DFT results

r2SCAN predicts that a Rh-on-Pb substitution in tetragonal perovskite lead titanium oxide (remark: this charge state isn't settled) has a r_min(Rh–O), charge state q = +2 of 1.92 angstrom, a displacement of Rh from the lattice site in charge state +2 of 0.72 angstrom, a r_min(Rh–O), charge state q = +1 of 1.91 angstrom and a displacement of Rh from the lattice site in charge state +1 of 0.75 angstrom.
r2SCAN gives a Rh-on-Ba substitution in rhombohedral barium titanium oxide (remark: this charge state isn't settled) a r_min(Rh–O), charge state q = +3 of 1.89 angstrom and a displacement of Rh from the lattice site in charge state +3 of 1.02 angstrom.
DD-RSH-CAM predicts that a Rh-on-Sc substitution in cubic scandium(III) oxide (Wyckoff 8a site, 6-fold coordinated by O, mean neighbour distance 2.12 Å) has a r_min(Rh–O), charge state q = -4 of 2.04 angstrom and a displacement of Rh from the lattice site in charge state -4 of 1.22 angstrom.